c-[C(CHCH2)CHCHCHCHCH]* + O* → c-[C(CHCH)CHCHCHCHCH]* + OH* on Mo(111)
functional: RPBE//rev-vdW-DF2
remark: not checked against measurements
reaction energy with each species adsorbed separately: 0.49 eV

a-TiO2 with an OH site density of 4.1 sites/nm², HfCl4 adsorbed on a full inhibitor layer of butylphosphonic acid (bound by BuPO3H2 + OH* → PC4H10O3* + H2O; 3.4 per nm²), less one molecule per cell,, A = 1.46 nm² per cell
functional: r2SCAN+rVV10
remark: not checked against measurements; a better pose may have been missed; one patch of a glass that a learned potential made; the reference layer relaxed to a lower form
adsorption energy of the intact molecule, negative when bound: -1.36 eV

amorphous In-Ga oxide (In:Ga = 3:1), O atom (bonded to 3 Ga; 2.76 Å from the defect) at interstitial H (charge -1; as H on metal; nearest metals In at 1.8 Å, In at 2.0 Å, Ga at 3.3 Å, Ga at 3.4 Å and Ga at 3.5 Å)
functional: HSE06 on r2SCAN geometries
remark: such values missed their lab check; a learned potential made the glass; usually not the lowest form at this charge; includes a lasting rearrangement of the glass
¹⁷O C_Q: 5.45 MHz

Ir(CH3C(O)CHC(CH2)O)(acac)2 adsorbed on Al/Ir-terminated IrAl(110), acac: acetylacetonate
functional: rev-vdW-DF2
nearest-neighbor distance from adsorbate Ir to surface Ir: 2.66 Å
nearest-neighbour Ir_ads–Al_surf distance: 3.08 Å
nearest-neighbour C_ads–Ir_surf distance: 2.20 Å
nearest-neighbour C_ads–Al_surf distance: 2.35 Å
nearest-neighbour O_ads–Al_surf distance: 1.84 Å
maximum C-C bond length within the adsorbate: 1.52 Å

non-crystalline In2O3, O atom (bonded to 4 In; 3.84 Å from the defect) at an O vacancy (charge +2; the missing O was bonded to 3 In; nearest metals In at 2.1 Å, In at 2.5 Å, In at 3.3 Å, In at 3.4 Å and In at 3.5 Å)
functional: HSE06 on r2SCAN geometries
remark: such values missed their lab check; a learned potential made the glass; includes a lasting rearrangement of the glass
¹⁷O C_Q: -3.58 MHz

rutile TiO2 with 1 La for Ti and 1 V for Ti in 8 formula units, lowest arrangement found, stress-free, space group P1, the ideal rutile cell's axes a ≤ b
functional: r2SCAN+rVV10
remark: not checked against measurements; the rutile cell is partly reconstructed
a: 4.824 Å
cell length b: 4.840 Å
c lattice parameter: 3.098 Å
volume per f.u.: 35.81 Å^3
maximum deviation from 90° of the angles between lattice vectors: 8.1 degrees

(La, Ta)-codoped t-HfO2 (P42/nmc) with dopants on 6.25% and 6.25% of cation sites, respectively, polar-phase (001) in-plane lattice, ε∥ = 0%, this phase in its lowest-energy epitaxial orientation, single quasirandom Hf28La2Ta2O64 supercell
functional: r2SCAN+rVV10
remark: this method missed its lab check; the tetragonal cell is distorted, and is tetragonal only on average
⟨ε^S⟩, static relative permittivity: 30.3
static κ normal to the film at fixed strain, in-plane fourfold axis: 36.6
ε_min^S (static, smallest principal value): 18.5
second-largest principal static permittivity at constant strain: 34.3
largest principal static εr at constant strain: 38.2

a-In–Ga–Zn–O with cation ratio In:Ga:Zn = 2:1:2, O atom (bonded to 1 In, 1 Ga and 2 Zn; 3.68 Å from the defect) at an O vacancy holding one H (charge +1; as H on metal; the missing O was bonded to 2 Ga and 1 Zn; nearest metals Ga at 1.8 Å, Zn at 2.1 Å, Ga at 2.3 Å, Zn at 2.9 Å and In at 3.2 Å)
functional: LAK on r2SCAN geometries
remark: such values missed their lab check; a learned potential made the glass
¹⁷O C_Q: 3.20 MHz

near-interface Ge dangling bond backed by three Ge, HfO2 on Ge(001), 0.7 Å into the Ge from interface 2, the lower (001) face of Ge against HfO2, total charge +1, reaction: Ge-H + H on an anion → bare Ge + H2
functional: DFT (r2SCAN)
remark: one path at one site in one model; the end was held apart, and is no minimum; the H2 is bound to the site; a doubtful saddle; no saddle lies above both ends; only H's modes are counted; not checked against measurements
ΔE_ZPE‡ (forward, H): -0.144 eV
ZPE correction to Ea,fwd with D in place of H: -0.102 eV
zero-point contribution to the barrier of the back reaction with hydrogen: 0.000 eV
ZPVE correction to the reverse reaction barrier with D: 0.000 eV
zero-point energy contribution to ΔE of reaction, with hydrogen: -0.144 eV
zero-point vibrational energy (ZPVE) correction to the energy of reaction, deuterium case: -0.102 eV

Mo(CO)* → Mo* + CO* on the Si-terminated (110) surface of Mo5Si3
functional: harmonic transition-state theory on r2SCAN+rVV10//rev-vdW-DF2
remark: the same calculation in rev-vdW-DF2 missed its lab check on barriers
decadic logarithm of the forward rate coefficient in s⁻¹ at 200 °C: -4.0
decadic logarithm of the forward rate coefficient in s⁻¹ at 300 °C: -0.9
decadic logarithm of the forward rate coefficient in s⁻¹ at 400 °C: 1.2
300 °C reverse rate constant per site at unit coverages, log10(k/s⁻¹): 5.9

an isolated pair of neutral Pd and La atoms, lowest electronic state found, spin-unrestricted
functional: scalar-relativistic MP2
remark: unlike r2SCAN's
net number of unpaired electrons at 0.7 Å: 1

gas-phase reaction SiH3I → SiH3 + I
functional: optB88-vdW//PBE0-D3(BJ)
remark: not checked against measurements
ΔH_rxn at 298 K: 292.6 kJ/mol

(H2)_i in a-InZnO (In:Zn = 5:1), sites beside voids, averaged
functional: HSE06 (relaxed in HSE06) + transition-state theory with r2SCAN prefactors
remark: a learned potential made the glass; not checked against measurements
log10 of the lowest-barrier hop rate per second, H2 → H on metal + hydroxyl, charge 0, 100 °C: 4.1
log10 of the lowest-barrier hop rate per second, H2 → H on metal + hydroxyl, charge 0, 250 °C: 6.5
log10 of the lowest-barrier hop rate per second, H2 → H on metal + hydroxyl, charge 0, 400 °C: 7.8

(0001)-oriented alpha-quartz SiO2 substrate with 9.7 geminal surface hydroxyls per nm², ordered monolayer of the silanetriol C4H12O3Si (O-H* + R-Si(OH)3 → O-Si(OH)2R* + H2O, R = butyl)
functional: BEEF-vdW on rev-vdW-DF2 geometries
remark: this kind of calculation missed its lab check; the silanes aren't cross-linked; at one density or more, includes a rearrangement of the surface
most favorable packing density by energy per molecule (3.25 or 4.87): 3.25 molecules/nm²

transition state of the gas-phase reaction Ru(EtCp)(dmpd) + Si(NH2)4 → Ru(NHSi(NH2)3)(dmpd) + EtCpH, singlet path; second reactant: a molecular model of an amino group; surface modeled: silicon nitride; EtCpH: 1-ethylcyclopentadiene, dmpd: 2,4-dimethylpentadienyl
functional: ωB97X-D3(BJ)
remark: another of the model's groups binds in the highest saddle, which may lie too low
imaginary frequency ν‡ (absolute value): 1249 cm⁻¹
Ru–N bond length (additional bond between the reactants): 2.16 Å
Ru–N Mayer BO (additional inter-reactant bond): 0.45
Hirshfeld partial charge summed over the first reactant's atoms: -0.04 e

clean Ru(0001), C atom (bonded to O and 2 C, and to Ru of the surface; one of 2 alike) of intact adsorbed acetylacetone (enol), coverage = 0.99/nm2
functional: RPBE ΔSCF on r2SCAN+rVV10 geometries
remark: its lab check passed, but had no case like this
EB(C 1s) (EF = 0, calibrated to one experimental line): 285.95 eV

peroxide defect formed by hole self-trapping (charge state +2) in amorphous In-Ga-Zn-O (In:Ga:Zn = 1:1:2), location: within a few Å of O (VBM site), original bonds: Zn 1.88 Å, Zn 1.90 Å, Zn 1.91 Å, Fermi level: CBM, reference: defect-free film
functional: DFT (r2SCAN)
remark: a learned potential made the glass; not checked against measurements, and a related check on crystals missed; one site in one model; includes a lasting rearrangement of the glass; the holes would rather be in the valence band
charged-state formation energy (q = +2): 3.22 eV

Nd-substituted wurtzite AlN (16.7% cation-site substitution), stress-free, single Al40Nd8N48 special quasirandom structure, collective polarization reversal through the hexagonal-BN-like intermediate
functional: r2SCAN+rVV10
remark: not checked against measurements
energy barrier to polarisation reversal, ΔEb: 302.1 meV per formula unit
energy difference between the reversed and initial states at fixed dopant positions: 10.5 meV per formula unit
Psp (half the switching charge along c): 122.0 μC/cm²

OSG network (SiCOH) of composition Si32C16O48H32 whose bridging units are 25% CH2, reaction Si-O + HBr → Si-Br + H-O of one molecule with one Si-O bond, one bond chosen for a low TS, 1.63 Å long, coordination 3 O + 1 C at the attacked Si and 2 Si at the leaving O, angle at that O 130°
functional: r2SCAN+rVV10
remark: the glass is a bond-switching model
calculated zone-centre energy gap of the cell prior to the molecule's arrival: 5.35 eV
calculated supercell band gap at Γ with the unreacted molecule nearby: 5.32 eV

Al2O3 (amorphous, 7.2 surface OH per nm²), F atom (bonded to C) of intact adsorbed CH2F2, coverage = 0.90/nm2
functional: r2SCAN on r2SCAN+rVV10 geometries
remark: one small patch, and a learned potential made the glass; the surface is metastable, as it has a lower form
ground-state partial charge on F from Bader analysis: -0.67 e
QTAIM charge of F in the presence of the core hole, including the hole's charge: 0.08 e
screening electrons gained by the adsorbate with the core hole (Bader count, which overstates charge transfer): 0.07

gas-phase DEA reaction RuF2(CO) + e⁻ → RuF(CO) + F⁻
functional: PBE0-D3(BJ)//ωB97X-D3(BJ)
remark: not checked against measurements
thermochemical onset at 0 K: 0.96 eV

gas-phase reaction SiF2(CH3)2 → SiF2CH2 + CH4
functional: ωB97M-V//PBE0-D3(BJ)
remark: this method missed its lab check on main-group barriers
Eyring activation enthalpy at 298 K (single step): 385.2 kJ/mol

monoclinic HfO2 (P21/c), C on O's site, charge +1, spin 1/2, on the O site with 3 Hf at a mean 2.08 Å, about C1 symmetry, nucleus: Hf with 6 O at 2.07 to 2.25 Å and 1 C at 2.20 Å, 2.2 Å from the atom with the most spin
functional: hybrid DFT (HSE06)
remark: the isotropic part lacks core polarization
smallest-magnitude principal value of the ¹⁷⁷Hf hyperfine tensor: -13.3 MHz
principal component of A(¹⁷⁷Hf) with the second-largest magnitude: -17.6 MHz
largest-magnitude principal value of the ¹⁷⁷Hf hyperfine tensor: -18.9 MHz

Mo2C (Pbcn), W on Mo's site
functional: DFT (r2SCAN)
remark: not checked against measurements
dissolution energy of W with elemental bulk W and Mo as reference states: 0.14 eV